At the HSE06 level, BaCu2Ga5 (space group Immm) (remark: doubtful: it includes the strain energy of another functional's geometry) shows a heat of formation of -0.30 eV/atom.
At the PBEsol level, CsTlTaCl6 (space group P3m1) shows a polycrystalline shear wave velocity of 1.101 km/s and a Debye temperature from elastic constants of 120.0 K.
At the SOGGA11 level, LaCu7O12 (space group Im-3) shows a density of states N(E) averaged over approximately EF ± 0.4 eV of 0.466 states/eV per atom.
According to HSE12s, a (001) film of Zr3Au2Zn4 (~14 Å thick ({10-11} of the parent hexagonal lattice), outermost Zn replaced by Cu) has a density of states N(E) averaged over approximately EF ± 0.2 eV of 0.538 states/eV per atom.
At the PBEsol level, a (010) film of GaAl2N3 (~14 Å thick ({110} of the parent cubic lattice), outermost Al replaced by Sc) shows an average nearest-neighbor distance of 1.892 Å, a z_max − z_min of the atomic positions of 12.96 Å and a substituent–host NN distance in the slab of 1.981 Å.
According to HSE06, GaAlO3 (space group P21/m) has an atomic volume of 10.7 Å3/atom.
At the HSE12 level, a (100)-oriented surface of orthorhombic FeCo5Ni12 (space group Cmmm, no. 65) (10.4-Å-thick slab) shows a calculated bandgap of 0.00 eV.
At the HSE06 level, a (11-20)-oriented surface of rhombohedral KAgF6 (space group R-3m, no. 166) (7.7-Å-thick slab) shows an electron affinity (EA) of 7.73 eV.
According to r2SCAN+SOC, a (100)-oriented surface of tetragonal YPt5Al2 (space group I4/mmm, no. 139) (10.2-Å-thick slab) has a density of states N(E) averaged over approximately EF ± 0.2 eV of 0.386 states/eV per atom.
According to LDA, cubic TaCoNiAl (space group F-43m, no. 216) (remark: doubtful: it includes the strain energy of another functional's geometry) has a heat of formation of -0.47 eV/atom.
According to r²SCAN, a (110)-oriented surface of tetragonal MgHf2Zr (space group P4mm, no. 99) (4.4-Å-thick slab) has a density of states N(E) averaged over approximately EF ± 0.2 eV of 1.063 states/eV per atom.
According to PBEsol, a (100)-oriented surface of tetragonal La3Fe2B2N3 (space group I4/mmm, no. 139) (3.6-Å-thick slab) has an E_vac − EF of 2.49 eV.
According to HSE06, a (11-20)-oriented surface of rhombohedral Hf3NbN4 (space group R-3m, no. 166) (6.3-Å-thick slab) has a density of states N(E) averaged over approximately EF ± 0.2 eV of 0.297 states/eV per atom.
At the r2SCAN+D3(BJ) level, As substituting for Se in tetradymite-type Sb2SeTe2 (space group R-3m) (1 in 13) shows a ΔE_sub of 1.04 eV.
At the r²SCAN level, Cd_{Ag} in tetragonal AgCuIn2Te4 (space group I-42m, no. 121) (1-in-4 replacement) shows a ΔE_sub of 0.00 eV.
According to HSE06, a (100)-oriented surface of tetragonal ZrTa2WC4 (space group I-4m2, no. 119) (4.5-Å-thick slab) (remark: doubtful: it includes the strain energy of another functional's geometry) has a surface formation energy of 1.57 J m-2.